DFT results

Formula & Space group & Case & Theory & Remark & Result \\
\hline
Mg3Y6Cu2Ni & Cmmm & -1% biaxial strain in the (010) plane & r2SCAN+rVV10 & - & near-Fermi-level density of states (DOS, window half-width ≈ 0.4 eV) 0.701 states/eV per atom; energy difference ΔE with respect to the unstrained lattice 1.257 meV/atom; mean biaxial stress (tension positive) -0.843 GPa \\
Cu₄CdSrO₆ & Pmm2, #25 & - & PBEsol+D3(BJ) & - & near-Fermi-level density of states (DOS, window half-width ≈ 0.4 eV) 0.296 states/eV per atom \\
ScFe₂VN & P4/mmm, #123 & - & r2SCAN+SOC & - & near-Fermi-level density of states (DOS, window half-width ≈ 0.4 eV) 0.698 states/eV per atom; maximum local spin moment 2.274 μB; maximum absolute m_orb over all atomic sites 0.041 μB \\
La₃P₂Se & C2/m, #12 & - & vdW-DF3-opt2 & - & near-Fermi-level density of states (DOS, window half-width ≈ 0.4 eV) 0.328 states/eV per atom \\
Ti₃C₂N & Immm, #71 & - & SOGGA11 & - & near-Fermi-level density of states (DOS, window half-width ≈ 0.4 eV) 0.275 states/eV per atom \\
Al₄Co₅MnFe₂ & I4/mmm, #139 & - & PBEsol & - & near-Fermi-level density of states (DOS, window half-width ≈ 0.4 eV) 0.656 states/eV per atom; spin polarization around the Fermi energy -36.77 %; modulus of rigidity (Hill average) 92.16 GPa; aggregate Young's modulus Y (VRH) 237.4 GPa; frequency of the highest optical mode at Γ in the computed cell 390.2 1/cm; maximum local spin moment 2.783 μB \\
In₃Al₂NAs₄ & Cm, #8 & - & r2SCAN & - & near-Fermi-level density of states (DOS, window half-width ≈ 0.4 eV) 0.033 states/eV per atom; frequency of the highest optical mode at Γ in the computed cell 665.9 1/cm; energy relative to the composition-weighted average of In₅NAs₄ and Al₅NAs₄ in their Imm2 forms -8.561 meV/atom \\
ZnCaBa₂ & Cmm2, #35 & - & r2SCAN & - & near-Fermi-level density of states (DOS, window half-width ≈ 0.4 eV) 1.116 states/eV per atom; frequency of the highest optical mode at Γ in the computed cell 144.1 1/cm \\
ordered Sn₀.₅Ge₀.₅ & P6̄m2, #187 & - & BEEF-vdW & - & near-Fermi-level density of states (DOS, window half-width ≈ 0.4 eV) 0.082 states/eV per atom \\
CdZn₂Ge₃As₆ & C2, #5 & - & LDA & - & near-Fermi-level density of states (DOS, window half-width ≈ 0.4 eV) 0.151 states/eV per atom \\
PtMo₃Nb₂Ta₂ & Pmmm, #47 & - & r2SCAN+D3(BJ)-ATM & - & near-Fermi-level density of states (DOS, window half-width ≈ 0.4 eV) 0.618 states/eV per atom; energy relative to the composition-weighted average of Nb₄Mo₃Pt and Ta₄Mo₃Pt in their Pmmm forms 1.513 meV/atom \\
Ca2P & R-3m & - & rev-vdW-DF2 & - & near-Fermi-level density of states (DOS, window half-width ≈ 0.4 eV) 0.538 states/eV per atom \\
PbAl₂Co₂Si & Imma, #74 & - & r2SCAN+rVV10 & - & near-Fermi-level density of states (DOS, window half-width ≈ 0.4 eV) 0.316 states/eV per atom; spin polarization around the Fermi energy 17.14 %; maximum local spin moment 0.695 μB \\
Ir₂CoScB₂ & Cccm, #66 & - & r2SCAN+SOC & - & near-Fermi-level density of states (DOS, window half-width ≈ 0.4 eV) 0.406 states/eV per atom \\
RhCoNb₁₀ & C2/m, #12 & -3% biaxial strain in the (100) plane & rVV10 & - & near-Fermi-level density of states (DOS, window half-width ≈ 0.4 eV) 0.873 states/eV per atom \\
Cu₂IrCo₃Ba₂ & Pm, #6 & - & r2SCAN+rVV10 & - & near-Fermi-level density of states (DOS, window half-width ≈ 0.4 eV) 0.601 states/eV per atom; spin polarization around the Fermi energy -28.77 %; maximum local spin moment 1.807 μB \\
Ag₃SbO₄ & P4̄3n, #218 & - & TM & - & near-Fermi-level density of states (DOS, window half-width ≈ 0.4 eV) 0.403 states/eV per atom \\
CuS & P6₃mc, #186 & +2.4% biaxial strain in the (0001) plane & r2SCAN & - & near-Fermi-level density of states (DOS, window half-width ≈ 0.4 eV) 0.803 states/eV per atom; energy difference ΔE with respect to the unstrained lattice 7.751 meV/atom; mean biaxial stress (tension positive) 2.910 GPa \\
Pt3Au6ZnHg2 & Cmm2 & +1% biaxial strain in the (100) plane & HSEsol & - & near-Fermi-level density of states (DOS, window half-width ≈ 0.4 eV) 0.251 states/eV per atom; energy difference ΔE with respect to the unstrained lattice 1.287 meV/atom; mean biaxial stress (tension positive) 1.082 GPa \\
Hg₇STe₆ & R3̄m, #166 & - & optB88-vdW & doubtful & near-Fermi-level density of states (DOS, window half-width ≈ 0.4 eV) 0.454 states/eV per atom \\
VNbF₆ & I4/mmm, #139 & +4.5% biaxial strain in the (001) plane, other dimensions held & WC & - & near-Fermi-level density of states (DOS, window half-width ≈ 0.4 eV) 0.495 states/eV per atom; maximum local spin moment 2.448 μB \\
V₃TaHf₂N₆ & R32, #155 & - & HSE12+SOC & - & near-Fermi-level density of states (DOS, window half-width ≈ 0.4 eV) 0.283 states/eV per atom \\
Fe₃YLa₂Si₆ & C2/m, #12 & +3.38% shear strain between [100] and [010] & r2SCAN & - & near-Fermi-level density of states (DOS, window half-width ≈ 0.4 eV) 0.701 states/eV per atom; energy difference ΔE with respect to the unstrained lattice 3.995 meV/atom; shear stress 2.214 GPa \\
cubic NiSrO₃ & - & - & HSE06 & - & near-Fermi-level density of states (DOS, window half-width ≈ 0.4 eV) 0.285 states/eV per atom; maximum local spin moment 1.060 μB \\